- CdP2 (cadmium diphosphide) in Pna21: DFT (PBEsol) compression modulus 64 GPa